[r2SCAN] amorphous In-Ga-Zn-O (In:Ga:Zn = 1:1:4), Zn atom (neighbours O at 1.90, 1.96 and 1.96 Å; H at 1.71 Å; nearest metal Zn at 2.69 Å; 1.71 Å from the defect) at interstitial H (charge 0; as H on metal; nearest metals Zn at 1.7 Å, In at 2.0 Å, Zn at 2.7 Å, In at 2.8 Å and Zn at 3.2 Å) (remark: a learned potential made the glass; the structure isn't a minimum in HSE06; this form is never the stable one in HSE06): integrated s spin density within the atom's PAW sphere = -0.010 electrons, α minus β p-electron population in the atom's PAW sphere = 0.002 electrons, d-orbital spin population in the atom's PAW sphere = 0.059 electrons